Calculated properties

1. AsGa(110) surface, film 12.2 angstroms in thickness: PBEsol (remark: doubtful: it includes the strain energy of another functional's geometry) surface energy σ 0.73 J m-2; vs observed: surface energy 0.86 J/m² (zinc-blende, (110) face)
2. ScAuGe (P63mc), (10-10) surface, 7.5 Å film: r2SCAN (remark: doubtful: it includes the strain energy of another functional's geometry) surface energy σ 1.54 J m-2